First-principles data

(100)-oriented freestanding β-Ga₂O₃ (C2/m) film 6 cation layers thick, indexed on a 12.2 × 3.0 × 5.8 Å cell, 2×1 cell, bare, doped with 1 Si for Ga and 1 N for O per 35 Å² cell, dopants in the outermost cation layer | r2SCAN+rVV10 (remark: not checked against measurements) | dopant-induced mean bond-vector change of cation layer 1 (layers counted from the face near the dopants): 0.14 Å | dopant-induced mean bond-vector change of cation layer 2 (layers counted from the face near the dopants): 0.05 Å | dopant-induced mean bond-vector change of cation layer 3 (layers counted from the face near the dopants): 0.01 Å | dopant-induced mean bond-vector change of cation layer 4 (layers counted from the face near the dopants): 0.00 Å | dopant-induced mean bond-vector change of cation layer 5 (layers counted from the face near the dopants): 0.00 Å | dopant-induced mean bond-vector change of cation layer 6 (layers counted from the face near the dopants): 0.00 Å